Calculated properties

DFT (r2SCAN) run on C substituting for Si at the coincidence interface of tetragonal MoSi2(110) with TiN(001), one solute atom per 1.06 nm², matched at 6:12 surface cells, rotated by 1.7°, TiN strained by 2.7% and -3.8% (remark: not checked against measurements; an idealized interface, with no sites tried inside the TiN) finished: solute segregation energy to the energetically preferred site from a substitutional site in bulk MoSi2 (negative if bound) = -2.22 eV
RPBE on rescaled r2SCAN geometries run on intermetallic RuAl (Pm-3m), N_i–N_i defect pair, CsCl-type structure, 108-site supercell, separation 3.02 Å, 2 shared host neighbours, each N with 2 Al and 4 Ru neighbours (remark: not checked against measurements) finished: binding energy of the complex (positive if association is favoured) = -0.193 eV